4H-SiC [P63mc], vanadium (V, which isn't a vacancy) on Si's site next to interstitial H, 4H polytype, charge -2, spin 1, on the quasi-cubic site of Si, about Cs symmetry, nucleus: V with 1 H at 1.70 Å and 4 C at 2.05 to 2.10 Å, part of the defect and with the most spin by r2SCAN on HSE06 geometries (remark: not checked against measurements) → quadrupole coupling constant e²qQ/h for ⁵¹V 7.54 MHz
rutile germanium oxide [P4₂/mnm], vanadium dopant on a germanium site, charge -1, spin 1, about D2h symmetry, nucleus: V with 6 O at 1.97 Å, part of the defect and with the most spin by r2SCAN on HSE06 geometries (remark: not checked against measurements) → quadrupole coupling constant e²qQ/h for ⁵¹V 9.45 MHz
anatase TiO2 [I41/amd], vanadium (V, which isn't a vacancy) on Ti's site, charge -1, spin 1, about C2v symmetry, nucleus: V with 6 O at 1.93 to 2.07 Å, part of the defect and with the most spin by PBEsol on HSE06 geometries (remark: not checked against measurements) → quadrupole coupling constant e²qQ/h for ⁵¹V 5.71 MHz
zircon-type hafnium orthosilicate, vanadium dopant on a hafnium site, charge -1, spin 1, about Cs symmetry, nucleus: V with 7 O at 2.01 to 2.28 Å, part of the defect and with the most spin by r2SCAN on HSE06 geometries (remark: not checked against measurements) → quadrupole coupling constant e²qQ/h for ⁵¹V 8.22 MHz
monoclinic hafnium dioxide [P2₁/c], vanadium dopant on a hafnium site, charge +2, spin 1/2, about C1 symmetry, nucleus: V with 6 O at 1.73 to 2.25 Å, part of the defect, 2.85 Å from the atom with the most spin by HSE (remark: not checked against measurements; a lower, rearranged state exists) → quadrupole coupling constant e²qQ/h for ⁵¹V -3.09 MHz, nuclear quadrupole coupling asymmetry η 0.63
beta-silicon nitride, vanadium dopant on a silicon site, charge 0, spin 1/2, about Cs symmetry, nucleus: V with 4 N at 1.84 to 1.87 Å, part of the defect and with the most spin by r2SCAN on HSE06 geometries (remark: not checked against measurements) → quadrupole coupling constant e²qQ/h for ⁵¹V 5.45 MHz